{"compound": "zirconium tin telluride (ZrSnTe4)", "space_group": "P2/m, No. 10", "system": "neutral Sn self-interstitial (Sn_i), 24-atom supercell", "method": "DFT (r2SCAN)", "electronic density of states near the Fermi level (within about 0.4 eV) [states/eV per atom]": 0.384}
{"compound": "intermetallic TiCrCo4", "space_group": "F-43m, No. 216", "system": "neutral Ti-on-Co antisite defect (Ti_Co), 24-atom supercell", "method": "DFT (PBE)", "electronic density of states near the Fermi level (within about 0.4 eV) [states/eV per atom]": 1.415, "DOS spin polarization near EF [%]": -11.08, "largest atomic spin magnetic moment [Bohr magnetons]": 2.589}
{"compound": "SnSi3C2Ge2", "space_group": "P3m1, No. 156", "method": "PBE+D3", "electronic density of states near the Fermi level (within about 0.4 eV) [states/eV per atom]": 0.119}
{"compound": "osbornite (TiN)", "method": "DFT (r2SCAN)", "electronic density of states near the Fermi level (within about 0.4 eV) [states/eV per atom]": 0.425}
{"compound": "WMoC2", "space_group": "Pmm2", "system": "neutral C interstitial, 32-atom cell", "method": "DFT (PBEsol)", "electronic density of states near the Fermi level (within about 0.4 eV) [states/eV per atom]": 0.198}
{"compound": "intermetallic Ru2Ni", "space_group": "P-3m1, No. 164", "method": "DFT (LDA)", "electronic density of states near the Fermi level (within about 0.4 eV) [states/eV per atom]": 1.287}
{"compound": "TiRuO4", "space_group": "Cmmm", "system": "In substituting for Ti, 1 in 4", "method": "DFT (PBEsol)", "electronic density of states near the Fermi level (within about 0.4 eV) [states/eV per atom]": 0.558, "net spin magnetization integrated over the cell [Bohr magnetons]": 0.000, "largest atomic spin magnetic moment [Bohr magnetons]": 0.000}
{"compound": "zirconium titanium nitride (ZrTi4N5)", "space_group": "Immm, No. 71", "system": "O-on-N substitution (O_N) (site 1 of 3), dopant: O, 10%", "method": "DFT (PBEsol)", "electronic density of states near the Fermi level (within about 0.4 eV) [states/eV per atom]": 0.402}